[DFT-r2SCAN] Ti15VN16 in Im-3m: total magnetic moment per atom = 0.00 Bohr magnetons per atom